1. Ru(0001)-(1×1)-H with H in all fcc hollows, surface Ru atom (bonded to 3 H and 9 Ru, and to Si of the adsorbate; 0.3 Å above the adsorbate-free surface's top heavy atom) beside reacted SiI4 (split into I3Si (on Ru) and I (on Ru)), coverage 0.99 × 10¹⁴ cm⁻²: RPBE ΔSCF on r²SCAN+rVV10 geometries (remark: its lab check passed, but had no case like this; other products may be lower) Ru 3d5/2 XPS peak position on a Fermi-referenced binding-energy scale calibrated with one measured line 279.89 eV, Ru 3d5/2 binding energy shift relative to the substrate peak -0.10 eV
2. an isolated pair of neutral P and Os atoms, lowest electronic state found, head-on collision, by centre-of-mass energy: scalar-relativistic r²SCAN (remark: not checked against measurements; lacks spin-orbit coupling, which matters here) distance of closest approach at 1 eV 1.616 angstrom, distance of closest approach at 3 eV 1.566 angstrom, distance of closest approach at 10 eV 1.452 angstrom, distance of closest approach at 30 eV 1.280 angstrom, distance of closest approach at 100 eV 1.037 angstrom, distance of closest approach at 300 eV 0.811 angstrom